Calculated properties

crystal; space group; functional; result
ordered Ba1.5Sr0.5PbO3; P-3m1, trigonal; DFT-PBEsol; "lowest zone-center optical phonon frequency (negative if imaginary) -132.3 1/cm; average electronic part of the relative permittivity 4.873; direction-averaged n(0) 2.208; optical birefringence (extraordinary minus ordinary) 0.064"
Ga3RhCa4; Pmm2, orthorhombic; PET-MAD-S 1.6 (machine-learned potential); lowest zone-center optical phonon frequency (negative if imaginary) 53.68 1/cm
HgPbBeSe3; Cm, monoclinic; MACE-MPA-0 (machine-learned potential); lowest zone-center optical phonon frequency (negative if imaginary) 18.63 1/cm
InSb4Al2N7; R3m; PET-OMAD-S (machine-learned potential); lowest zone-center optical phonon frequency (negative if imaginary) -34.79 1/cm